DFT results

Cu2O(100) (native Cu oxide model, 5.6 bridging OH/nm²) vs. a-SiO2 (4.1 OH/nm²), initial uptake of MoCl5 with no inhibitor, P_prec = 10 Pa / transition-state theory on rev-vdW-DF2//r²SCAN+rVV10 (no better than guessing on published processes) (remark: this method missed its lab check on sticking probabilities; first steps on ideal surfaces, not a film's selectivity; one patch of a glass that a learned potential made; the slab has a lower form; this approach missed its lab check on selectivity; uptake on SiO2 may be too low; uptake on oxidised Cu may be too high) / base-10 logarithm of the oxidized-Cu-to-SiO2 uptake rate ratio at 250 °C: 2.0 / base-10 logarithm of the oxidized-Cu-to-SiO2 uptake rate ratio at 400 °C: 2.5 / base-10 logarithm of the oxidized-Cu-to-SiO2 uptake rate ratio at 550 °C: 2.8